{"formula": "potassium cadmium antimonide (KCdSb)", "sg": "P4/nmm", "case": "-0.75% uniaxial strain along [110]", "xc": "r²SCAN", "energy difference ΔE with respect to the unstrained lattice [meV atom⁻¹]": 0.207, "tension-positive uniaxial stress [GPa]": -0.291}
{"formula": "GeSiO₄", "sg": "P2₁/c", "case": "-1% uniaxial strain along [100]", "xc": "GGA-PBE", "cell volume per atom [Å3/atom]": 8.8}
{"formula": "BaSrHfGeO6", "sg": "F-43m", "xc": "r²SCAN", "remark": "doubtful", "hole effective mass mh* harmonically averaged over directions [mₑ]": 1.176}
{"formula": "ZrWS4", "sg": "P2/m", "case": "at 0.5 GPa", "xc": "GFN1-xTB (tight binding)", "remark": "doubtful: it relaxed to a cell whose proportions differ from the given one's by over 8%", "cell volume per atom [Å3/atom]": 18.8}
{"formula": "copper cadmium tin oxide (Cu₂CdSnO₄)", "sg": "P3̄m1", "case": "-0.75% biaxial strain in the (0001) plane", "xc": "PET-OMat-S (machine-learned potential)", "energy difference ΔE with respect to the unstrained lattice [meV atom⁻¹]": 0.681, "direction-averaged in-plane stress σip (positive for tension) [GPa]": -0.955}
{"formula": "fluorite-type PtGa₂", "sg": "Fm3̄m", "xc": "GGA-PBE", "remark": "without LO-TO splitting", "highest-frequency Γ mode without LO–TO splitting [1/cm]": 162}
{"formula": "antifluorite Li2Se", "sg": "Fm-3m", "xc": "r²SCAN", "ρ [g/cm3]": 2.891, "mean nearest-neighbour (NN) spacing [Å]": 2.587, "unit cell dimension a [Å]": 5.975, "⟨dNN⟩ (Se site, 8-fold coordination) [Å]": 2.587, "measured": "density = 2.83 g/cm³ (fluorite, X-ray), a = 6.01 Å (cF12)"}
{"formula": "GeSn₇", "sg": "P4̄3m", "case": "-1.6% uniaxial strain along [110]", "xc": "optB88-vdW", "DOS within ~0.2 eV of EF [states/eV per atom]": 0.102, "energy difference ΔE with respect to the unstrained lattice [meV atom⁻¹]": 1.543, "tension-positive uniaxial stress [GPa]": -0.881}
{"formula": "hexagonal Na₃Sb", "case": "+1.5% biaxial strain in the (0001) plane, other dimensions held", "xc": "r²SCAN", "hole effective mass mh* harmonically averaged over directions [mₑ]": 0.335, "energy difference ΔE with respect to the unstrained lattice [meV atom⁻¹]": 2.408, "direction-averaged in-plane stress σip (positive for tension) [GPa]": 0.849}
{"formula": "barium mercury zinc oxide (Ba₂HgZnO₄)", "sg": "P4/mmm", "xc": "GGA-PBE", "cell volume per atom [Å3/atom]": 19.3}
{"formula": "CuAu-I ordered InGaAs₂", "xc": "DFT-LDA", "cell volume per atom [Å3/atom]": 24.7}
{"formula": "intermetallic Fe₂Pt₃Ni₃", "sg": "P4mm", "case": "-1% biaxial strain in the (001) plane", "xc": "GGA-PBEsol", "net magnetization [μB per atom]": 1.14}
{"formula": "WAsBr", "sg": "P-6m2", "case": "at 4 GPa", "xc": "DFT-LDA", "DOS within ~0.2 eV of EF [states/eV per atom]": 0.736}
{"formula": "YAgTi2O6", "sg": "I-42m", "xc": "r²SCAN", "ρ [g/cm3]": 5.751, "mean nearest-neighbour (NN) spacing [Å]": 2.049, "unit cell dimension a [Å]": 5.342, "lattice constant c [Å]": 7.862, "⟨dNN⟩ (Y site, 4-fold coordination) [Å]": 2.305}
{"formula": "barium titanium zirconium oxide (Ba₂TiZrO₆)", "sg": "P4/mmm", "xc": "GGA-PBEsol", "cell volume per atom [Å3/atom]": 13.6}
{"formula": "BiSbSe3", "case": "sheet, -1% uniaxial strain along a shortest lattice vector", "xc": "HSE06@PBE", "remark": "doubtful", "electron affinity [eV]": 4.82}